{"formula": "BN", "sg": "F-43m", "case": "in tension along [100], other stresses relaxed", "xc": "r2SCAN meta-GGA", "remark": "past the first instability in r2SCAN", "separation of the boron–nitrogen neighbours most extended by the load at 27.5% applied tensile strain [Å]": 1.712, "separation of the boron–nitrogen neighbours most extended by the load at 30% applied tensile strain [Å]": 1.729, "separation of the boron–nitrogen neighbours most extended by the load at 32.5% applied tensile strain [Å]": 1.747, "separation of the boron–nitrogen neighbours most extended by the load at 35% applied tensile strain [Å]": 1.766, "separation of the boron–nitrogen neighbours most extended by the load at 37.5% applied tensile strain [Å]": 1.785, "separation of the boron–nitrogen neighbours most extended by the load at 40% applied tensile strain [Å]": 1.804}